Calculations on a Cl atom (in BCl2; bonded to B, and to Al of the surface) of reacted BCl3 (split into BCl2 (on Al and O) and Cl (on Al)) on bare a-Al$_2$O$_3$ surface (coverage 0.90 per nm²) with r2SCAN+rVV10 (remark: one small patch, and a learned potential made the glass; other products may be lower) yield a Cl-B bond distance of 2.07 Å, a Cl–Al(surf) bond length of 2.26 Å and a vertical offset Δz from the highest non-H atom of the pre-adsorption surface of 1.5 Å. With r2SCAN+rVV10, we obtain for a Cl atom (in BCl2; bonded to B, and to 3 Ta of the surface) of the adsorbed product of the step BCl3 → BCl2* + Cl* on bare Ta(110) surface (coverage 0.81 per nm²) (remark: the product may have lower forms) a Cl-B bond distance of 2.01 Å, a minimum adsorbate–substrate bond length d(Cl–Ta) of 2.51 Å, a maximum Cl–Ta bond distance to the substrate of 2.78 Å and a vertical offset Δz from the highest non-H atom of the pre-adsorption surface of 2.0 Å.